DFT results

- one Na atom on free-standing monolayer 1T-ZrS2 with one S vacancy in the upper face: HSE06+rVV10 on r²SCAN+rVV10 geometries (remark: the same calculation in r2SCAN+rVV10 missed its lab check) energy at the top of the pass-through barrier, relative to the atom far from the sheet 0.74 eV, transition-state energy of through-layer migration, adatom on the pristine layer as reference 3.18 eV
- a-HfO2 with an areal F density of 6.7 atoms nm⁻², band of the antisymmetric Hf-F stretch of F bonded to two Hf (mixed with the skeletal bend at Hf bonded to five F and O; one mode per cell), 1.2 nm² cell: GGA-PBEsol (remark: such values missed their lab check in r2SCAN+rVV10; one small patch, and a learned potential made the glass) harmonic frequency 377 cm-1
- Na5Sn2 (#166), r2SCAN structure: r²SCAN with spin–orbit coupling + Boltzmann transport with a constant mean free path (remark: the same calculation in r2SCAN missed its lab check) effective carrier density derived from the magnitude of the averaged Hall coefficient at 295 K 0.847 ×10²² cm⁻³, μ_H(295 K) per nm of mean free path 2.06 cm² V⁻¹ s⁻¹
- gas-phase reaction NCl → N + Cl: CCSD(T)//PBE0-D3(BJ) (remark: not checked against measurements) bond dissociation enthalpy at 298 K 251.8 kJ mol⁻¹
- β-phase ZrF4(100), reaction Zr* + 4 F* + 3 Zn(C2H5)2(g) → Zr vacancy + ZrF(C2H5)3(g) + 3 ZnF(C2H5)(g) at a top Zr atom (originally bonded to 6 F), 1.54 nm² cell: RPBE//r²SCAN+rVV10 (remark: r2SCAN+rVV10 missed its lab check on which materials etch) overall reaction energy per atom removed 4.48 eV
- ZrSiO4 (#141), substitutional F impurity at the O site (FO), charge +1, atom: O with 1 Si at 1.59 Å and 2 Zr at 2.19 to 2.27 Å, 2.4 Å from the defect: HSE06 ΔSCF on r²SCAN geometries (remark: such values missed their lab check) O 1s core-level shift relative to the perfect crystal 0.84 eV
- Au(111) with 3.4 Cl per nm² on its terrace, etch step *AuCl + *Cl → AuCl2(g) (the Au is an adatom, and takes Cl from the terrace), 1.16 nm² cell: rev-vdW-DF2//r²SCAN+rVV10 (remark: not checked against measurements) ΔE to the adsorbed final state, prior to desorption -0.60 eV, energy change to the adsorbed product in its lowest-energy binding mode found -0.67 eV
- perovskite-type SrTiO3/BaZrO3 superlattice with (001) interfaces, 2 and 2 cation planes in turn, stress-free, space group Pc, pseudocubic axes a ≤ b, single domain at 0 K and fixed strain: GGA-PBEsol (remark: the same calculation in r2SCAN+rVV10 missed its lab check; the cell is polar, so this may be a frozen ferroelectric's response; omits the quantum motion that keeps real SrTiO3 non-polar) static relative permittivity ε_r (lowest principal value) 29.7, middle eigenvalue of the static dielectric tensor 39.3, largest eigenvalue of the static dielectric tensor 54.2
- a-SiC:H with 42 at.% H (modeled as Si40C44H60), one H2 molecule, at one cell's bottleneck, in a ring of 11 Si and 11 C atoms, centred 1.59 Å from the nearest atom of the undisturbed glass, closest contact H to H 1.66 Å: rev-vdW-DF2 on r²SCAN+rVV10 geometries (remark: not checked against measurements; the glass is a bond-switching model) E_TS − E_gas for permeation (TS: highest point of the easiest path through the glass, gas: free-gas reference state) 0.82 eV, E_a for diffusion (highest transition state on the easiest route through the glass vs. the most stable site) 0.92 eV
- TaC (#225), vacancy-assisted Au migration, on C's site, paired with a vacancy of C: optB86b-vdW on r²SCAN geometries (remark: the same calculation in r2SCAN missed its lab check) E_a for diffusion at constant c_v 3.39 eV
- NF2 + Cl channel of gas-phase NF2Cl dissociation: CCSD(T)//ωB97X-D3(BJ) (remark: not checked against measurements) bond dissociation energy at 0 K 1.47 eV
- beta-Si3N4, Si vacancy (VSi), charge -1, spin 1/2, about C1 symmetry, nucleus: Si with 4 N at 1.73 to 1.74 Å, 3.92 Å from the atom with the most spin: DD-PBE0 on HSE06 geometries (remark: the isotropic part lacks core polarization) isotropic hyperfine constant a(²⁹Si) 2.60 MHz, axial component b of the ²⁹Si hyperfine tensor (A∥ = a + 2b) -0.51 MHz